[r2SCAN on HSE06 geometries] corundum (Al₂O₃), Cᵢ center, charge +3, spin 1/2, about C1 symmetry, nucleus: Al with 6 O at 1.83 to 2.05 Å, 2.36 Å from the atom with the most spin (remark: a lower, rearranged state exists): ²⁷Al nuclear quadrupole coupling constant (NQCC) = 4.52 MHz, integrated spin magnetization in the atom's Voronoi volume = 0.003 electrons
[GGA-PBEsol] Ca/Ti co-substituted wurtzite GaN with cation-site fractions of 8.33% Ca and 8.33% Ti, stress-free, one quasi-random Ga40Ca4Ti4N48 cell (remark: not checked against measurements): unit-cell parameter a = 3.242 Å, c-axis lattice constant = 5.210 Å
[DD-PBE0 on HSE06 geometries] 4H-SiC, Tiᵢ center, 4H polytype, charge +2, spin 1, about C3v symmetry, nucleus: C with 4 Si at 1.88 to 1.89 Å, 4.81 Å from the atom with the most spin, mean of 6 alike: A_iso(¹³C) = 2.72 MHz, b(¹³C) (where A∥ = a + 2b) = 0.27 MHz, integrated spin magnetization in the atom's Voronoi volume = 0.005 electrons
[r2SCAN+rVV10//rev-vdW-DF2] reaction MoH2Cp2* → MoHCp2* + H* on Mo(110) precovered with 11.4 NH per nm², 1.75 nm² cell (remark: the same calculation in rev-vdW-DF2 missed its lab check on clean surfaces' barriers): ETS relative to the gas-phase reactant = 0.86 eV